{"formula": "orthorhombic Al3Nb", "sg": "Pmm2", "xc": "MVS", "DOS near E_F (about ±0.2 eV) [states/eV per atom]": 0.292, "mean Fermi velocity ⟨v_F⟩ [10⁵ m/s]": 3.953}
{"formula": "orthorhombic Al3Ni", "sg": "Pmmm", "case": "ε_biax = -0.8% in the (010) plane", "xc": "LDA", "DOS near E_F (about ±0.2 eV) [states/eV per atom]": 0.404, "mean Fermi velocity ⟨v_F⟩ [10⁵ m/s]": 7.323}
{"formula": "HfFeAl5", "sg": "P4/mmm", "case": "-2.4% biaxial strain in the (110) plane", "xc": "HSE06", "remark": "doubtful: the average over energy may be far from the value at the Fermi level itself, and can even change the other way", "DOS near E_F (about ±0.2 eV) [states/eV per atom]": 0.273}
{"formula": "orthorhombic Ag3Ga2Ni3", "sg": "Pmmm", "case": "fixed Ni3Cu3Ga2 cell", "xc": "SOGGA11", "DOS near E_F (about ±0.2 eV) [states/eV per atom]": 0.409}
{"formula": "monoclinic AlGa2InN2P2", "sg": "P2", "case": "[010] axis strained uniaxially by -2%", "xc": "PBEsol", "DOS near E_F (about ±0.2 eV) [states/eV per atom]": 0.064, "strain-induced change in total energy [meV/atom]": 1.745, "uniaxial stress (tension positive) [GPa]": -1.659}
{"formula": "tetragonal Al2MgSiZn", "sg": "I4mm", "case": "[110] axis strained uniaxially by +3%", "xc": "r2SCAN+D4", "DOS near E_F (about ±0.2 eV) [states/eV per atom]": 0.300, "strain-induced change in total energy [meV/atom]": 3.349, "uniaxial stress (tension positive) [GPa]": 2.071}
{"formula": "orthorhombic AlCo3Rh3Ta", "sg": "Amm2", "case": "sheared by +0.75% between the [001] and [010] axes", "xc": "r²SCAN", "DOS near E_F (about ±0.2 eV) [states/eV per atom]": 0.804, "strain-induced change in total energy [meV/atom]": 0.255, "σ_shear [GPa]": 0.847}
{"formula": "monoclinic GaRhZn2", "sg": "P2_1/m", "xc": "HLE17", "DOS near E_F (about ±0.2 eV) [states/eV per atom]": 0.358}